DFT results

[r2SCAN+rVV10] β-Si3N4(0001) (OH: 6.0 nm⁻², NH: 6.0 nm⁻²), etch step (*N)2(*NH)Si(OH) + H2O(g) → (*N)2Si(OH)2···*NH2 (H2O adding across the Si-N back bond (to *NH), with a neighbouring group of the surface as the proton's relay), cell area 1.50 nm² (remark: the surface is metastable, as it has a lower form): Si-O distance at the transition state (a bond that the reaction forms) = 1.91 Å, O-H distance at the transition state (a bond that the reaction forms) = 1.36 Å, N-H distance at the transition state (a bond that the reaction forms) = 1.07 Å, O-H distance at the transition state (a bond that the reaction breaks, shorter of two) = 1.10 Å, O-H distance at the transition state (a bond that the reaction breaks, longer of two) = 1.56 Å, lower bound on the transition state's imaginary frequency = 277 cm-1
[B2GP-PLYP-D3(BJ)//ωB97X-D3(BJ)] gas-phase dissociative electron attachment e⁻ + RuMeF3 → RuMeF2 + F⁻ (remark: not checked against measurements; a ground state's spin is unsure): thermochemical threshold energy at 0 K = -0.16 eV
[rev-vdW-DF2] the reaction AlH3Cl* + WCl4* → WHCl4* + AlH2Cl* on W(110) (remark: this method missed its lab check; only an estimate, as no saddle converged): activation barrier from the separately adsorbed reactants = 0.76 eV
[RPBE + dilute-defect thermodynamics] TiSi2 [#70], Ti_i center, Ti–Si split dumbbell centred on a Si lattice site, lowest-energy orientation found, with a the shortest and c the longest lattice parameter (remark: not checked against measurements): effective (Arrhenius) formation energy at 300 °C (stoichiometric crystal) = 3.80 eV, effective (Arrhenius) formation energy at 300 °C (0.2 at.% excess Si) = 5.67 eV, effective (Arrhenius) formation energy at 300 °C (0.2 at.% excess Ti) = 2.26 eV
[RPBE//rev-vdW-DF2] scission of AlH(CH3)2* into Al(CH3)2* and H* on γ-TiAl(110) terminated by Al (remark: this method puts whole depositions too far uphill): reaction energy (each species adsorbed separately) = -0.26 eV
[binary-encounter-Bethe (BEB) theory on Hartree-Fock orbitals with an ωB97M-V threshold] gaseous Rh(O2CH)3, name: tris(formato)rhodium (remark: not checked against measurements; its ionization threshold is unsure; Hartree-Fock's electronic state may differ from DFT's): total electron-impact ionization cross section at 10 eV = 0.00485 Å², total electron-impact ionization cross section at 12 eV = 0.161 Å², total electron-impact ionization cross section at 15 eV = 0.779 Å², total electron-impact ionization cross section at 20 eV = 3.28 Å², total electron-impact ionization cross section at 30 eV = 8.54 Å², total electron-impact ionization cross section at 50 eV = 14.0 Å²
[ωB97M-V/SMD//B3LYP-D4] aqueous cleavage of the Si-O bond of Si((CH2)3NH2)(OH)2-OSiH3 (a cluster model of a low-k film or a silane's monolayer) by HF, 3 additional explicit H₂O, etchant at 1 mol L⁻¹, associative reaction path (remark: this method missed its lab check): electronic energy of the reactant complex relative to the separated reactants = -90.4 kJ/mol, electronic energy of the first transition state relative to the separated reactants (Si-F forms) = -56.9 kJ/mol, electronic energy of the intermediate relative to the separated reactants (adduct) = -67.8 kJ/mol, electronic energy of the second transition state relative to the separated reactants (Si-O breaks) = -42.4 kJ/mol, electronic energy of the product complex relative to the separated reactants = -68.6 kJ/mol
[transition-state theory on r2SCAN+rVV10] amorphous SiO2 with 4.1 OH/nm², bis(acetylacetonato)dicarbonylruthenium adsorbed on a full inhibitor layer of bis(dimethylamino)dimethylsilane (bound by SiMe2(NMe2)2 + H* → SiC4H12N* + C2H7N; 2.1 per nm²), less one molecule per cell,, 10 Pa gas pressure, 1.45 nm² cell (remark: not checked against measurements; one patch of a glass that a learned potential made; the reference layer relaxed to a lower form; the slab has a lower form; with estimated vibrations): log10 of the equilibrium fractional coverage by the intact molecule, ignoring reactions (250 °C) = -5.3
[CCSD(T)//ωB97X-D3(BJ)] gas-phase dissociative electron attachment e⁻ + IrMe(CO) → Ir(CO)⁻ + CH3 (remark: not checked against measurements): thermochemical threshold energy at 0 K = 0.96 eV
[B2GP-PLYP-D3(BJ)//ωB97X-D3(BJ)] reaction Rh(CO)3(NO)(g) + e⁻ → Rh(CO)2(NO)⁻(g) + CO⁺(g) + e⁻ (remark: not checked against measurements; the double hybrid and the other functionals disagree; spin-contaminated): thermochemical threshold energy at 0 K = 14.06 eV
[r2SCAN] hcp-Ru STGB (11-24)[1-100] with Si solute, best interstitial site found, one segregated atom per 0.65 nm² of boundary plane (remark: this method missed its lab check): segregation energy from a substitutional site in bulk Ru (negative if bound) = -1.17 eV
[r2SCAN-D4//ωB97X-D3(BJ)] gaseous Co(OH)2, name: dihydroxocobalt (remark: not checked against measurements): vertical ionization energy = 9.20 eV, adiabatic ionization energy = 8.87 eV, vertical electron affinity = 1.15 eV, adiabatic electron affinity = 1.37 eV, anion vertical detachment energy = 1.59 eV
[HISS + transition-state theory with r2SCAN prefactors] an O vacancy in amorphous In-Ga-Zn oxide (In:Ga:Zn = 3:1:1), mean over samples (remark: a learned potential made the glass; not checked against measurements): activation energy of the defect's diffusivity (charge +2, 100 to 400 °C) = 1.51 eV
[r2SCAN+rVV10//rev-vdW-DF2] the reaction cyclo[CH2CH2CH2CHCH]* → cyclo[CH2CH2CHCHCH]* + H* on Rh(111) (remark: the same calculation in rev-vdW-DF2 missed its lab check; the slab's lower magnetic state isn't used): activation barrier from the adsorbed reactant = 0.40 eV, energy of the transition state relative to the gas-phase reactant = -1.38 eV
[ωB97M-V//ωB97X-D3(BJ)] gas-phase release of a singly charged chlorine cation from SiHClBrI⁺ to form SiHBrI (remark: not checked against measurements): dissociation energy at 0 K = 7.87 eV
[HSE06 + Boltzmann transport with a constant mean free path] Nb5Si3 [I4/mcm], r2SCAN structure (remark: not checked against measurements): transverse orbital magnetoresistance Δρ/ρ (averaged over three axes, with field times mean free path at 100 T nm) = 3.4 %, transverse orbital magnetoresistance Δρ/ρ (averaged over three axes, with field times mean free path at 1000 T nm) = 66 %, longitudinal orbital magnetoresistance Δρ/ρ (averaged over three axes, with field times mean free path at 100 T nm) = 1.8 %, longitudinal orbital magnetoresistance Δρ/ρ (averaged over three axes, with field times mean free path at 1000 T nm) = 27 %
[B2GP-PLYP-D3(BJ)//ωB97X-D3(BJ)] dissociative ionization of gaseous GeH(CF3) to GeH⁺ + CF3 + 2e⁻ by electron impact (remark: not checked against measurements): thermochemical threshold energy at 0 K = 10.38 eV
[rev-vdW-DF2 with HSE06 band edges] ZnInGaO4 [#160], Ba_Ga center, μ_i = μ_i(pure element) for every species (remark: not converged with the cell's size; not checked against measurements): formation energy with Fermi level in mid gap = 2.65 eV, most stable charge with Fermi level in mid gap = -1 e
[PBE0-D3(BJ)//ωB97X-D3(BJ)] the gas-phase dissociation IrCp(PF3) → Ir(PF3) + Cp (remark: not checked against measurements; a ground state's spin is unsure): bond dissociation energy at 0 K = 3.29 eV
[r2SCAN+rVV10] wurtzite GaN doped with 41.7% Sc on the cation sites, single-domain, fully relaxed Ga28Sc20N48 supercell, one special quasi-random structure (remark: not checked against measurements): elastic constant C11 = 275 GPa, elastic constant C12 = 143 GPa, elastic constant C13 = 129 GPa, elastic constant C33 = 201 GPa, elastic constant C44 = 76 GPa
[LDA] t-phase Hf0.5Zr0.5O2 (P42/nmc) with 6.25% Ga (cation-site basis) and 1.56% compensating O vacancies (O-site basis), -2% biaxial strain relative to the polar phase's (111) plane, lowest-energy orientation for this phase, one Hf15Zr15Ga2O63 SQS cell (remark: not checked against measurements; the tetragonal cell is distorted, and is tetragonal only on average; the cell is held, and may deform if free): mean optical permittivity = 5.26
[PBEsol+SOC + Landauer transport] the asymmetric 48.9° grain boundary (1 -4 0)/(-10 -2 7) (Σ51) in fcc Ir (remark: the same calculation in r2SCAN missed its lab check; a form of nearly equal energy has another resistance): specific resistance = 0.715 fΩ m², mean electron reflection probability = 58.1 %, Landauer conductance per area = 0.8132 ×10¹⁵ S/m²
[B2GP-PLYP-D3(BJ)//ωB97X-D3(BJ)] cleavage of the ZnH–Cl bond in gas-phase ZnHCl (remark: not checked against measurements): bond dissociation energy at 0 K = 4.57 eV
[DD-r2SCAN] m-HfO2, F_i center, net spin moment: 1 μB for charge 0, 0 μB for charge -1, metastable defect configuration for charge -1: transition level above valence band (0/-1) = 2.20 eV, transition level below conduction band (0/-1) = 4.38 eV
[rev-vdW-DF2] the reaction CH3NH* → CH3N* + H* on Al/Sc-terminated Al3Sc(111): N-H distance in the transition state (breaking bond) = 1.35 Å, magnitude of the transition state's imaginary frequency (rigid slab) = 1326 cm-1, net Bader charge on the adsorbate in the transition state = -1.45 e, zero-point correction to the forward barrier = -0.18 eV
[LAK on r2SCAN geometries] amorphous 1:4:1 indium-gallium-zinc oxide, O atom (bonded to 2 In and 1 Zn; to 2 In, 1 Ga and 1 Zn without the defect; 3.10 Å from the defect) at interstitial H (charge -1; as a hydroxyl; nearest metals Ga at 2.4 Å, Ga at 2.4 Å, Ga at 2.5 Å, In at 2.7 Å and In at 2.9 Å) (remark: such values missed their lab check; a learned potential made the glass; metals trap two of the electrons, and in HSE06 such forms are almost never as stable as charge +1; includes a lasting rearrangement of the glass): quadrupole coupling C_Q of ¹⁷O = 4.55 MHz
[HSE06 on r2SCAN+rVV10 geometries] tetragonal (P42/nmc) HfO2 with Dy on 6.25% of the cation sites and compensating vacancies on 1.56% of the O sites, stress-free, one quasi-random Hf30Dy2O63 cell (remark: the same calculation in r2SCAN+rVV10 missed its lab check): energy relative to the polar Pca21 phase = 38.5 meV per formula unit
[PBE0-D3(BJ)] the gas-phase reaction Ir(iPr-amd)(chd) + H2 → IrH(chd) + HiPr-amd, chd: 1,3-cyclohexadiene, iPr-amd: N,N'-diisopropylacetamidinato (remark: not checked against measurements): reaction enthalpy at 298 K = 148.4 kJ/mol, reaction entropy at 298 K and 1 bar = 81 J/(mol K)
[harmonic transition-state theory on r2SCAN+rVV10//rev-vdW-DF2] the reaction CH2NH2* → CH2* + NH2* on Si-terminated TaSi2(10-12) (remark: the same calculation in rev-vdW-DF2 missed its lab check on barriers; the surface itself rearranges): log10 of the backward rate constant in s⁻¹ (300 °C, per site at unit coverages) = -5.8
[r2SCAN ΔSCF] amorphous In-Ga oxide (In:Ga = 1:2), O atom (of a hydroxyl; neighbours In at 2.14 Å (which has 6 O), In at 2.24 Å (6 O), In at 2.31 Å (5 O); H at 0.971 Å; 0.97 Å from the defect) at interstitial H (charge -1; as a hydroxyl; nearest metals In at 2.4 Å, In at 2.7 Å, In at 2.7 Å, In at 2.8 Å and In at 3.0 Å) (remark: a learned potential made the glass; it may ionize in a larger cell; metals trap two of the electrons, and in HSE06 such forms are almost never as stable as charge +1; includes a lasting rearrangement of the glass; without the cell's charged background, about 0.2 eV higher per unit of positive charge): core-level O 1s binding-energy shift (relative to its element's mean in the defect-free film) = 0.92 eV
[r2SCAN+rVV10] unsupported (110) slab of rutile TiO2 (space group P42/mnm) containing 3 cation layers, adsorbate-free (remark: not checked against measurements): spacing between cation layers 1 and 2 (counted from the surface, mean of both faces) = 3.244 Å
[binary-encounter-Bethe (BEB) theory on Hartree-Fock orbitals with an ωB97M-V threshold] gaseous GaMe(NEt2), name: (diethylamido)(methyl)gallium (remark: not checked against measurements): total electron-impact ionization cross section at 8 eV = 0.160 Å², total electron-impact ionization cross section at 10 eV = 0.630 Å², total electron-impact ionization cross section at 12 eV = 1.29 Å², total electron-impact ionization cross section at 15 eV = 2.82 Å², total electron-impact ionization cross section at 20 eV = 6.94 Å², total electron-impact ionization cross section at 30 eV = 12.9 Å²